DFT results

MACE-MPA-0 (machine-learned potential) gives rock-salt MnS (+1.2% (001) biaxial strain) (remark: not the ground state) an E(ε) − E(0) of 1.640 meV atom⁻¹ and a mean in-plane normal stress in the tension-positive convention of 1.231 GPa.